DFT results

According to HSE06, Zr5CrN6 [C2/m] (remark: not the ground state) has a ΔH$_f$ of -1.6 eV/atom.

At the optB88-vdW level, tetragonal NaCaIrH$_6$ [No. 129] shows a ΔH$_f$ of -0.7 eV/atom.

At the r²SCAN level, tetragonal Li$_3$BiSe$_4$ [No. 121] shows a ΔH$_f$ of -0.8 eV/atom.

At the PBEsol level, rhombohedral Sr$_4$CoAg$_3$ [No. 166] (remark: not the ground state) shows a ΔH$_f$ of 0.0 eV/atom.

According to PBEsol, rhombohedral InScZnO$_4$ [No. 160] has a ΔH$_f$ of -2.3 eV/atom.

According to PET-OMAD-S (machine-learned potential), 2H-NbS$_2$ (remark: doubtful: it includes the strain energy of another functional's geometry) has a ΔH$_f$ of -1.1 eV/atom. Measurements on NbS2 (phase not stated) find a formation enthalpy of -356 kJ/mol, or -1.23 eV/atom (298.15 K).

At the PBEsol level, tetragonal ordered LuSe$_{0.8}$S$_{0.2}$ [No. 139] shows a ΔH$_f$ of -1.7 eV/atom.

According to LDA, orthorhombic LaPd$_4$Zn [No. 65] (remark: doubtful: it includes the strain energy of another functional's geometry) has a ΔH$_f$ of -0.7 eV/atom.